formula  symmetry  theory  result
YGeTaO6  P4_2nm, #102  mBJ  theoretical band gap 4.21 eV
Hf3VFe4  P4/mmm, #123  DFT (PBEsol)  bulk modulus 192 GPa